We ran LDA on r2SCAN+rVV10 geometries on an MFM capacitor at 0 V (ferroelectric: tetragonal P4mm PbTiO3 (001), both electrodes: Pt (001)) (17 cation planes thick, ending in PbO, fcc Pt strained to fit the film, abrupt single-domain model, with Ca in place of all the outermost cations at its top interface, polarized away from the top interface) (remark: not checked against measurements) and found that its E_z in the film (+z along the out-of-plane polarization) is -1.3 MV/cm.
We ran LDA on r2SCAN+rVV10 geometries on a wurtzite-phase GaN (0001) layer between two grounded Mo-terminated MoN (0001) contacts (8 cation planes thick, NiAs-type MoN strained to fit the film, single domain) (remark: not checked against measurements; an interface reacted; carriers spilled into the film in r2SCAN+rVV10, so barriers and fields reflect a pinned band edge, not the interface) and found that its E_z in the film (+z along the out-of-plane polarization) is 2.9 MV/cm.
We ran RPBE on r2SCAN+rVV10 geometries on a shorted metal-ferroelectric-metal structure of Pca2_1 Hf0.5Zr0.5O2(001) with W-terminated WN(0001) as top and bottom electrodes (8 cation planes thick, ordered alloy, NiAs-type WN strained to fit the film, abrupt single-domain model, polarization counted from cubic fluorite) (remark: not checked against measurements; the electrode is strained by up to 7.2%) and found that its E_z in the film (+z along the out-of-plane polarization) is -0.3 MV/cm.
When a short-circuited metal-insulator-metal stack (metal: Au(111), insulator: wurtzite AlN(0001)) (8 cation planes thick, fcc Au strained to fit the film, abrupt single-domain model) is calculated with RPBE on r2SCAN+rVV10 geometries (remark: not checked against measurements; the electrode is strained by up to 6.6%), the E_z in the film (+z along the out-of-plane polarization) is -6.1 MV/cm.
We ran TASK on r2SCAN+rVV10 geometries on a zero-bias MIM junction of FE Hf0.5Zr0.5O2(001) (Pca2_1) with Mo(110) on both sides (8 cation planes thick, ordered alloy, bcc Mo strained to fit the film, abrupt single-domain model, polarization counted from cubic fluorite, with Nb in place of all the outermost cations and 1/2 O added for each outermost cation at its top interface, polarized away from the top interface) (remark: not checked against measurements) and found that its E_z in the film (+z along the out-of-plane polarization) is -3.8 MV/cm.
When a short-circuited metal-insulator-metal stack (metal: Al(111), insulator: wurtzite ZnO(0001)) (8 cation planes thick, fcc Al strained to fit the film, single domain) is calculated with PBEsol on r2SCAN+rVV10 geometries (remark: not checked against measurements; an electrode reconstructed; an interface reacted; sensitive to the k-mesh; carriers spilled into the film in r2SCAN+rVV10, so barriers and fields reflect a pinned band edge, not the interface), the E_z in the film (+z along the out-of-plane polarization) is 0.1 MV/cm.
We ran PBEsol on r2SCAN+rVV10 geometries on a shorted capacitor of polar (Pca21) Hf0.5Zr0.5O2 (111) between Ru(0001) electrodes (6 cation planes thick, ordered alloy, hcp Ru strained to fit the film, abrupt single-domain model, polarization counted from cubic fluorite, with Ta in place of all the outermost cations and 1/2 O added for each outermost cation at its top interface, polarized toward the top interface) (remark: not checked against measurements; the film became distorted at an interface) and found that its E_z in the film (+z along the out-of-plane polarization) is -2.4 MV/cm.
We ran LDA on r2SCAN+rVV10 geometries on a shorted SrRuO3(001)/PbTiO3(001)/SrRuO3(001) MFM stack (tetragonal P4mm ferroelectric, RuO2 electrode termination) (17 cation planes thick, ending in PbO, cubic perovskite SrRuO3 strained to fit the film, abrupt single-domain model, with Sr in place of all the outermost cations at its top interface, polarized away from the top interface) (remark: not checked against measurements; sensitive to spin; a band edge is near the Fermi level in r2SCAN+rVV10, so carriers may spill into the film) and found that its E_z in the film (+z along the out-of-plane polarization) is -4.1 MV/cm.
When a shorted capacitor of polar (Pca21) HfO2 (001) between Si-ended MoSi2(001) electrodes (8 cation planes thick, tetragonal MoSi2 strained to fit the film, abrupt single-domain model, polarization counted from cubic fluorite) is calculated with LDA on r2SCAN+rVV10 geometries (remark: not checked against measurements), the E_z in the film (+z along the out-of-plane polarization) is 3.5 MV/cm.
When a short-circuited metal-insulator-metal stack (metal: Pt(111), insulator: wurtzite Al0.67Sc0.33N(0001)) (8 cation planes thick, ordered alloy with zigzag chains of the rarer cation, fcc Pt strained to fit the film, abrupt single-domain model, with Si in place of all the outermost cations at its top interface, polarized away from the top interface) is calculated with r2SCAN+rVV10 (remark: not checked against measurements), the E_z in the film (+z along the out-of-plane polarization) is 2.1 MV/cm.
When an MFM capacitor at 0 V (ferroelectric: tetragonal P4mm PbTiO3 (001), both electrodes: Pd (001)) (16 cation planes thick, ending in TiO2 below and PbO above, fcc Pd strained to fit the film, abrupt single-domain model, polarized toward the top interface) is calculated with r2SCAN+rVV10 (remark: not checked against measurements), the E_z in the film (+z along the out-of-plane polarization) is -1.6 MV/cm.
We ran PBEsol on r2SCAN+rVV10 geometries on an MFM capacitor at 0 V (ferroelectric: Pca21 HfO2 (111), both electrodes: Rh (111)) (6 cation planes thick, fcc Rh strained to fit the film, abrupt single-domain model, polarization counted from cubic fluorite) (remark: not checked against measurements) and found that its E_z in the film (+z along the out-of-plane polarization) is 0.7 MV/cm.